| formula | space group | system | functional | remark | result |
|---|---|---|---|---|---|
| V-Mo compound VMo2 | Cmcm, orthorhombic | - | GGA-PBEsol | - | elastic Debye temperature 457.6 K |
| YSc7N8 (yttrium scandium nitride) | P4/mmm, tetragonal | C_N (site 3 of 5), 12.5% C-doped | DFT-LDA | doubtful | net spin moment of the cell 0.058 μB; largest spin moment on one atom 0.014 μB |